DFT results

crystal	space group	case	theory	remark	result
brownmillerite-type Ca<sub>2</sub>Al<sub>2</sub>O<sub>5</sub>	-	mercury at the aluminum position (4-fold site), 1 of 8 replaced	DFT-HSE06	doubtful: the moment doesn't fit the electron count, so bands are partly filled on this k-mesh	computed largest energy gap near the Fermi level 4.427 eV; computed occupied-unoccupied gap 0.000 eV; net μ<sub>spin</sub> per cell 0.501 Bohr magnetons; highest spin moment of any atom 0.146 Bohr magnetons
Ni2Se3	R-3c	(10-11) surface, 10.0 Å film	DFT (LDA)	-	work function 5.51 eV
Bi<sub>4</sub>SeTe<sub>5</sub>	C2/m, #12	-	DFT-HSE06	doubtful: so small a gap may close between the k-points	computed electronic band gap 0.03 eV
NbMoS<sub>2</sub>Se<sub>2</sub>	-	phosphorus at the sulfur position (next to 1 Mo and 2 Nb) in a sheet, 1 of 12 replaced	PET-OMAD-S (machine-learned potential)	-	energy of substitution 1.89 eV
Ti2TaNbCo12	P4/mmm	neutral Co vacancy (next to 8 Co, 2 Ta and 2 Ti), 32-atom cell, from the pure elements	PET-OMat-S (machine-learned potential)	-	energy of formation 1.85 eV
Ti<sub>2</sub>WTa<sub>2</sub>C<sub>5</sub>	R-3m, #166	-	r2SCAN+SOC	-	average DOS within approximately ±0.4 eV of the Fermi level 0.311 states/eV per atom
antiperovskite Sr<sub>3</sub>SnO	-	fluorine at the oxygen position, 1 of 7 replaced	DFT-r2SCAN	-	lattice parameter a 5.157 Å; mean distance between the dopant and its 6 nearest neighbours 2.677 Å; relative change in volume per atom 0.587 %
Ga<sub>4</sub>Al<sub>3</sub>P<sub>7</sub>	Imm2, #44	lead at the gallium position (site 2 of 2), 1 of 8 replaced	DFT-r2SCAN	-	energy of substitution 2.36 eV
Ta5Mo	C2/m	(100) surface, 19.6 Å film	HSE12	-	average DOS within approximately ±0.2 eV of the Fermi level 0.651 states/eV per atom
K<sub>3</sub>BiAs<sub>6</sub>Se<sub>12</sub>	P-3, #147	neutral missing arsenic atom, cell size N<sub>atoms</sub> = 44	DFT-r2SCAN	-	net μ<sub>spin</sub> per cell 1 Bohr magnetons; highest spin moment of any atom 0.270 Bohr magnetons
Ti<sub>3</sub>AuAl<sub>2</sub>	Cmmm, #65	-	r2SCAN+D3(BJ)+SOC	-	computed electronic band gap 0.00 eV
Hf<sub>2</sub>NbPd<sub>9</sub>	P4/mmm, #123	neutral antisite niobium on the palladium sublattice (site 2 of 4), cell size N<sub>atoms</sub> = 24	DFT-r2SCAN	-	average outward displacement of the defect's nearest neighbors 0.019 Å; maximum atomic displacement in the host lattice 0.066 Å
IrRhCoAl<sub>3</sub> (110) surface	P4mm, #99	6.2 Å thick layer	DFT-HSE06	doubtful	work function 4.81 eV
ScHfN<sub>2</sub>	P6<sub>3</sub>/mmc, #194	-	DFT-HSE06	-	average DOS within approximately ±0.4 eV of the Fermi level 0.229 states/eV per atom
Na3TeH	Pm-3m	-	DFT-r2SCAN	-	atomic volume 21.0 Å³ per atom
BeZn<sub>2</sub>S<sub>3</sub> (010) surface	Imm2, #44	11.0 Å thick layer	DFT-PBEsol	-	surface energy γ 0.57 J/m2